tantalum disilicide (#180), S interstitial (S_i), most stable site, S takes a site of Si and pushes that atom out, S next to 3 Si and 4 Ta, host Si displaced off the lattice sites, S taken from S2 gas / r²SCAN (remark: not checked against measurements) / solution energy (without zero-point energy) 4.62 eV / solution energy (with zero-point energy) 4.66 eV
non-crystalline SiO2 with 1 mol of OH per 6 mol of Si (simulation cell Si36O75H6), one NO molecule, at one cell's lowest site, centred 3 Å from the nearest atom of the undisturbed glass, closest contact N to O 3.00 Å / r2SCAN+rVV10 (remark: not checked against measurements; the glass is a bond-switching model; the search can miss sites where the gas takes an electron or reacts) / solution energy (from the free gas, negative if bound) -0.36 eV / zero-point correction to the solution energy 0.03 eV
tungsten carbide (#187), bromine trapped by the tungsten vacancy, Br next to 6 C and 2 W, including the vacancy's formation, Br taken from Br2 gas, removed W referred to the pure element / r²SCAN (remark: not checked against measurements) / solution energy (without zero-point energy) 9.53 eV / solution energy (with zero-point energy) 9.55 eV
extra gallium atom in a low-density model of amorphous SiO2, charge +2, Fermi level at mid-gap, mean over cells' lowest sites / r2SCAN+rVV10 on r2SCAN geometries (remark: not checked against measurements; the glass is a bond-switching model) / solution energy (against bulk Ga) 4.45 eV / solution energy (against a free Ga atom) 1.42 eV
tantalum carbide (#225), iodine trapped by the tantalum vacancy, I next to 6 C, including the vacancy's formation, I taken from I2 gas, removed Ta referred to the pure element / PBEsol on rescaled r2SCAN geometries (remark: not checked against measurements) / solution energy (without zero-point energy) 9.34 eV / solution energy (with zero-point energy from r2SCAN) 9.37 eV
Ta5N6 (P63/mcm), interstitial H, most stable site, H next to 1 N, host N displaced off the lattice sites, H taken from H2 gas / r²SCAN (remark: not checked against measurements; the real crystal is probably full of vacancies, unlike this ideal one) / solution energy (without zero-point energy) 0.61 eV / solution energy (with zero-point energy) 0.81 eV
Ti2AlC (#194), Ge-for-C substitution (Ge_C) / r²SCAN (remark: not checked against measurements) / solution energy (against bulk Ge and diamond) 4.16 eV
an extra Au atom in hydrogenated amorphous silicon nitride (SiN:H) with 20% H, charge +2, Fermi level at mid-gap, mean over cells' lowest sites / PBEsol on r2SCAN geometries (remark: not checked against measurements; the glass is a bond-switching model; an electronic state is unsure; charge or spin leaves the guest in some cells; the guest binds to a flaw of the glass in some cells) / solution energy (against bulk Au) 3.72 eV / solution energy (against a free Au atom) -0.02 eV
molybdenum mononitride (#62), S interstitial (S_i), most stable site, S taken from H2S with release of H2 / RPBE on rescaled r2SCAN geometries (remark: not checked against measurements; the defect's cell may have distorted, which slightly raises its energy; the small cell strains the interstitial, raising its energy) / solution energy (without zero-point energy) 4.32 eV / solution energy (with zero-point energy from r2SCAN) 4.27 eV
tungsten mononitride (#221), Os-for-N substitution (Os_N) / RPBE on r2SCAN geometries (remark: not checked against measurements) / solution energy (against bulk Os and N2) 2.97 eV
an extra Ca atom in amorphous La2Si2O7, charge 0, mean over cells' lowest sites / HSE06 on r2SCAN geometries (remark: not checked against measurements; a learned potential made the glass) / solution energy (against a free Ca atom) -2.55 eV
excess Ir atom dissolved in P-doped SiO2 glass with P:Si of 1:8, charge 0, mean over cells' lowest sites / HSE06 on r2SCAN geometries (remark: not checked against measurements; the glass is a bond-switching model) / solution energy (against a free Ir atom) -2.45 eV
niobium monocarbide (#225), Sb-for-C substitution (Sb_C) / PBEsol on r2SCAN geometries (remark: not checked against measurements; the ideal crystal is unstable in this method) / solution energy (against bulk Sb and diamond) 6.89 eV
VN (P-6m2), Ga on N's site / RPBE on r2SCAN geometries (remark: not checked against measurements) / solution energy (against bulk Ga and N2) 8.01 eV
platinum dialuminide (#225), W-for-Pt substitution (W_Pt), rich limits set by the pure elements or spontaneous vacancies, ignoring other compounds / optB86b-vdW on r2SCAN geometries (remark: not checked against measurements) / solution energy (Pt-rich, W from bulk W) 4.82 eV / solution energy (Al-rich, W from bulk W) 2.16 eV
Ti interstitial in a-LaAlO3, charge +2, Fermi level at mid-gap, mean over cells' lowest sites / PBEsol on r2SCAN geometries (remark: not checked against measurements; a learned potential made the glass) / solution energy (against bulk Ti) -1.46 eV / solution energy (against a free Ti atom) -7.29 eV